tetragonal (P4mm) KNbO<sub>3</sub>(001) sandwiched between short-circuited Au(001) electrodes, 17 cation planes thick, ending in KO, fcc Au strained to fit the film, abrupt single-domain model
functional: r2SCAN+rVV10
remark: this method missed its lab check; a band edge is near the Fermi level in r2SCAN+rVV10, so carriers may spill into the film; includes any change in the interface's bonding
switching-induced shift of the electron injection barrier (P away from minus toward the electrode): 0.42 eV
ferroelectric modulation of the electron barrier height after scaling to a thick film (polarisation away from minus towards the electrode): 0.51 eV
effective electrode screening length (λ<sub>eff</sub>): 0.060 Å

gas-phase ion-pair formation e⁻ + MgEtCl → MgCl⁻ + C2H5⁺ + e⁻
functional: PBE0-D3(BJ)//ωB97X-D3(BJ)
remark: not checked against measurements
thermochemical threshold at 0 K: 8.90 eV

gaseous FeF2, name: iron difluoride
functional: B2GP-PLYP-D3(BJ)//ωB97X-D3(BJ)
remark: not checked against measurements
IP_vert: 11.13 eV
AIE: 10.97 eV

bare W(110) surface, bis(tert-butylimido)bis(dimethylamido)molybdenum adsorbed on a full inhibitor layer of acetic acid (bound by AcOH → C2H3O2* + ½ H2; 7.4 per nm²), less one molecule per cell,, 1.48 nm² supercell, gas pressure 10 Pa
functional: transition-state theory on r2SCAN+rVV10
remark: not checked against measurements; with estimated vibrations
log10 θ<sub>eq</sub> of the intact molecule at 250 °C, neglecting reactions: -10.8

clean InP(110) surface, reaction Mg(C5H5)2(g) → MgC5H5* + C5H5* (dissociative adsorption; MgC5H5 goes to the In atom and C5H5 to the P atom) at two top atoms that surface each other across a trough (bare In and bare P), in-plane supercell area 1.47 nm²
functional: RPBE//r2SCAN+rVV10
remark: not checked against measurements
reactant adsorption energy (negative if bound): 0.22 eV
energy of reaction, from isolated reactants to product: 1.66 eV

Au2PbP2 in Cmcm, r2SCAN structure, axes a < c < b
functional: r2SCAN + SOC
a-axis ρ₀λ figure of merit in the constant-mean-free-path approximation: 14.9 ×10⁻¹⁶ Ω m²
(ρ₀λ)_b, constant mean free path: 22.2 ×10⁻¹⁶ Ω m²
ρλ along the c axis at constant λ: 20.5 ×10⁻¹⁶ Ω m²
ρ×λ figure of merit (constant mean free path, from the isotropic average of the conductivity tensor): 18.7 ×10⁻¹⁶ Ω m²

single Ru adatom on the Cu(111) surface whose outermost layer is one-quarter Ge
functional: transition-state theory on RPBE with r2SCAN+rVV10's prefactor
remark: not checked against measurements; functionals disagree on its spin; the added element's arrangement is assumed
hopping rate per path in the easiest direction at 25 °C: 2.1e+06 s⁻¹
hopping rate per path in the easiest direction at 100 °C: 3.6e+07 s⁻¹
hopping rate per path in the easiest direction at 250 °C: 9.1e+08 s⁻¹
hopping rate per path in the easiest direction at 400 °C: 5.4e+09 s⁻¹

c-Ge (Fd-3m) at a substitutional Si doping level of 2.0×10²⁰ cm⁻³ (atomic fraction 0.463%), periodically repeated neutral dopants, lattice constants fixed at the undoped r2SCAN values, no SOC, L-point conduction band edge
functional: TASK on r2SCAN geometries
remark: not checked against measurements
CB group velocity divided by that of the pristine host, corrected for supercell folding and taken at the level one electron per impurity atom would reach: 1
unfolded CB spectral weight at E<sub>F</sub> assuming 1 e⁻ per dopant: 100 %
Si character of the CB (at E<sub>F</sub> for 1 e⁻ per dopant): 0.4 %
CB weight on replaced host atom (undoped, at E<sub>F</sub> for n = N<sub>dopant</sub>): 0.5 %

+2 charge state of the peroxide created when holes self-trap in amorphous 4:1:1 In-Ga-Zn oxide, on atoms within a few Å of an O site at the VBM, initially bonded to Zn (1.98 Å), In (2.05 Å) and In (2.13 Å)
functional: DD-PBE0
remark: a learned potential made the glass; not checked against measurements, and a related check on crystals missed; one site in one model
(+2/0) CTL below the CBM: 1.55 eV
(+2/0) CTL above the VBM: 1.43 eV

Ir(CH<sub>2</sub>CHCH<sub>2</sub>)(CO)* → Ir(CH<sub>2</sub>CHCH<sub>2</sub>)* + CO* on Ir(111)
functional: RPBE//rev-vdW-DF2
transition-state energy relative to the adsorbed reactant: 0.18 eV

amorphous In-Ga-Zn oxide (In:Ga:Zn = 1:1:4), O atom (bonded to 2 In and 2 Zn; to 1 In, 1 Ga and 2 Zn without the defect; 3.32 Å from the defect) at interstitial H (charge -1; as a hydroxyl; nearest metals Ga at 2.5 Å, In at 2.5 Å, In at 2.6 Å, In at 2.7 Å and Zn at 2.8 Å)
functional: LAK on r2SCAN geometries
remark: such values missed their lab check; a learned potential made the glass; it may ionize in a larger cell; metals trap two of the electrons, and in HSE06 such forms are almost never as stable as charge +1; includes a lasting rearrangement of the glass
¹⁷O QCC (C_Q): 1.72 MHz

dissociation of adsorbed CH<sub>3</sub>CH(CH<sub>3</sub>)N into adsorbed CH<sub>3</sub>C(CH<sub>3</sub>)N and H on the Al/Ni-terminated NiAl(110) surface
functional: RPBE//rev-vdW-DF2
remark: not checked against measurements
ΔE<sub>rxn</sub> (species adsorbed separately): 0.43 eV

organosilicate glass (SiCOH) with 25% of its bridges as Si-CH<sub>2</sub>-Si (Si<sub>32</sub>C<sub>16</sub>O<sub>48</sub>H<sub>32</sub> model), reaction Si-C + NH3 → Si-NH2 + H-C of one molecule with one Si-C bond, molecule in place before attack on Si with 1 O and 3 C ligands, at one bond of length 1.88 Å selected for a low TS, leaving C attached to 2 H and 2 Si at 103°, 112° and 120° relative to the bond
functional: r2SCAN+rVV10
remark: the glass is a bond-switching model
separation between the Si under attack and the departing C: 2.00 Å
interatomic distance from the attacked Si center to the N of the reacting molecule: 1.98 Å
distance between the N of the molecule and the transferred H: 1.02 Å
C(leaving)–H(transferred) distance: 2.47 Å

unsupported 6-cation-layer ZrO<sub>2</sub> (101) slab cleaved from the tetragonal P42/nmc phase, indexed on a 3.6 × 3.6 × 5.2 Å cell, bare, doped with 1 Ge for Zr per 45 Å² cell, dopants in the second cation layer
functional: r2SCAN+rVV10
remark: not checked against measurements
avg. effective CN of Ge: 4.0
average Ge bond length: 1.802 Å
average Bader charge of Ge: 2.46 e
mean per-bond change in bond vector at large distances from the dopants: 0.04 Å

C at the Σ = 9 (114)[1-10] symmetric tilt grain boundary in bcc Mo, at interstitial sites, 4.75 atoms nm⁻² of solute
functional: r2SCAN + Landauer transport
remark: this method missed its lab check on pure metals' clean boundaries
added area-specific resistance vs. the undoped boundary: 0.237 fΩ m²
resistance-area product: 1.13 fΩ m²
R̄: 58.1 %
area-normalised Landauer conductance, G/A: 0.5151 ×10¹⁵ S/m²

OH-terminated amorphous SiO<sub>2</sub> (4.1 OH nm⁻²), band of the bend of OH bonded to Si (mixed with the Si-O stretch of OH bonded to Si; motion of the slab's own bonds; the higher in wavenumber of 2 such; one mode per cell) at the reacting site before the step O-H* + SiCl4 → O-SiCl3* + HCl, 1.5 nm² per periodic cell
functional: rev-vdW-DF2
remark: not checked against measurements; one small patch, and a learned potential made the glass; less sure, as it couples to atoms that were held
infrared intensity per cell for polarization perpendicular to the surface: 87 km/mol

pristine Co(0001), ordered monolayer of the phosphonic acid C2H7O3P (R-PO(OH)2 → RPO3H* + ½ H2, R = ethyl), Γ = 4.76 molecules nm⁻², 1/cell
functional: rev-vdW-DF2
remark: not checked against measurements; uncertain by about 0.2 μB
spin moment change Δm<sub>s</sub> of the FM slab on coating: 0.0 μB per molecule

H-atom loss on electron ionization of gaseous WHCl<sub>2</sub> (products: WCl<sub>2</sub>⁺ + H + 2 e⁻)
functional: CCSD(T)//ωB97X-D3(BJ)
remark: not checked against measurements
thermochemical threshold at 0 K: 10.93 eV

SiBr<sub>3</sub>Cl on Si-terminated tetragonal WSi<sub>2</sub>(112)
functional: optB88-vdW//rev-vdW-DF2
remark: the same calculation in rev-vdW-DF2 missed its lab check on binding energies
harmonic-oscillator adsorption free energy at 10 Pa, 200 °C: 0.67 eV
harmonic-oscillator adsorption free energy at 10 Pa, 300 °C: 0.93 eV
harmonic-oscillator adsorption free energy at 10 Pa, 400 °C: 1.19 eV

NH<sub>3</sub>* on Si-terminated PtSi(011) (setting with b < a < c)
functional: RPBE//rev-vdW-DF2
remark: the same calculation in rev-vdW-DF2 missed its lab check
E<sub>ads</sub> (negative if bound): -0.78 eV

N at the coincidence interface of Ru(0001) with N-terminated TiN(111), one solute atom per 1.01 nm², with TiN strained 0.3% and 0.3% to fit a 16:13 surface-cell match at 13.9° rotation
functional: RPBE
remark: the same calculation in r2SCAN missed its lab check; an idealized interface, with no sites tried inside the TiN
Rice-Wang strengthening energy per solute atom (positive = strengthening, negative = embrittling), solute remaining on the Ru surface: -2.29 eV

zincblende GeSi, Au substitutional on Ge
functional: r2SCAN with HSE06 band edges
remark: spin-orbit coupling matters here, and is left out; less sure for a partly filled d or f shell; a charge may not be stable
(-1/-2) CTL above the VBM: 0.99 eV
(-1/-2) CTL below the CBM: 0.11 eV

tetragonal (P42/nmc) ZrO2 with Zn on 3.12% of the cation sites and compensating vacancies on 1.56% of the O sites, clamped to the polar phase's (001) plane at 0% biaxial strain, in its own lowest orientation, one quasi-random Zr31ZnO63 cell
functional: PBEsol
remark: not checked against measurements
shortest lattice parameter of the pseudocubic cell: 5.049 Å
pseudocubic lattice parameter b<sub>pc</sub>, with a<sub>pc</sub> ≤ b<sub>pc</sub> ≤ c<sub>pc</sub>: 5.067 Å
length of the longest pseudocubic cell edge: 5.251 Å

reaction Mo(HN(CH3)2)(N(CH3)2)N* → Mo(N(CH3)2)N* + HN(CH3)2* on Mo/N-terminated β-Mo2N(001)
functional: RPBE//rev-vdW-DF2
remark: this method puts whole depositions too far uphill
ΔE<sub>rxn</sub> (species adsorbed separately): -0.13 eV

bare TiN(100), reaction TiCl4 → TiCl3* + Cl* at a full inhibitor layer of butanethiol (bound by BuSH → C4H9S* + ½ H2; 5.6 per nm²), 1.78 nm² cell
functional: optB88-vdW//r2SCAN+rVV10
remark: not checked against measurements; from a constrained structure, not a true saddle; the inhibitors move aside, over an unknown barrier; the reference layer relaxed to a lower form; the top may be a constrained point on the way into the layer
transition-state energy referenced to the reactants at infinite separation: 2.22 eV
E<sub>TS</sub>(inhibited) − E<sub>TS</sub>(uninhibited), each at its best site: 5.02 eV

SiH<sub>2</sub>F* → SiH<sub>2</sub>* + F* on the Si-terminated TaSi<sub>2</sub>(10-12) surface
functional: rev-vdW-DF2
remark: this method missed its lab check; the surface itself rearranges
transition-state energy relative to the adsorbed reactant: 0.24 eV

GaN(0001) 2×2 (N adatoms, H-covered), neutral Al atom on Ga's site, in-plane supercell area 1.05 nm²
functional: ωB97M-V//r2SCAN+rVV10
remark: r2SCAN+rVV10 missed its lab check
segregation energy from the fifth atomic layer to the top atomic layer (a covered site) (negative if favourable): 0.42 eV
segregation energy from the fifth atomic layer to the top atomic layer (a site that bears an adatom) (negative if favourable): 0.20 eV
segregation energy, E(atomic layer 3) − E(atomic layer 5): -0.02 eV

bare monoclinic HfO2(-111), C atom (bonded to 3 H and In; C-In 2.16 Å) of intact adsorbed InMe3, coverage 0.76 per nm²
functional: r2SCAN+rVV10
length of the C–H bond: 1.09 Å
vertical distance above the highest heavy atom of the adsorbate-free surface: 3.3 Å

oxidation of the Ge–Ge bond in the germanium cluster model Ge(GeH<sub>3</sub>)<sub>3</sub>–GeH<sub>3</sub> by peracetic acid in aqueous solution, 3 additional explicit water molecules, 1 M etchant, single-step oxidation
functional: ωB97M-V/SMD//B3LYP-D4
remark: this method missed its lab check; B3LYP-D4 and ωB97M-V disagree, so the saddle may be misplaced; probably too high, as this functional overestimates saddles with a long O-O bond; ωB97M-V's barriers for Ge and SiGe are far above those from measured etch rates
Gibbs energy of activation at 25 °C taken as the largest increase from the reactants or any preceding minimum: 150.0 kJ mol⁻¹
log10(k<sub>Eyring</sub>/s⁻¹) per bond at 25 °C with 1 mol/L etchant: -13.5
common logarithm of the per-bond second-order rate constant k<sub>2</sub> in L mol⁻¹ s⁻¹ (Eyring theory, 25 °C, infinite dilution): -13.5

ZnO (space group P63mc) with 2.08% Si occupancy of the Zn sites (8.8×10²⁰ Si atoms per cm³), periodically doped with neutral impurities, r2SCAN cell parameters from before doping, excluding SOC
functional: TASK on r2SCAN geometries
remark: not checked against measurements
rms electron–impurity matrix element times supercell volume at momentum transfer 0.60 Å⁻¹, 1.05 eV from the band edge: 31 eV Å³

O-vacancy defect near the Hf<sub>0.5</sub>Zr<sub>0.5</sub>O<sub>2</sub>(100) (orthorhombic)/SiO<sub>2</sub> (amorphous) interface, 5.0 Å into the amorphous SiO2 from interface 1, total charge 0, reaction: Si-Si + H2O → Si-OH + H-Si
functional: r2SCAN+rVV10
remark: one path at one site in one model; may include a change elsewhere in the stack; the products have a lower arrangement; the start differs between HSE06 and r2SCAN; not checked against measurements
energy of the final state relative to the initial state: -1.30 eV

coincidence interface of C54 TiSi2(001) with Ta-terminated WC-type TaN(0001), surface unit cell ratio 7:19, rotation angle 4.2°, TaN strain -1.2% and -1.8%, axis convention a < b < c
functional: PBEsol
remark: the same calculation in r2SCAN missed its lab check; an idealized interface
work of adhesion of the interface: 4.38 J/m^2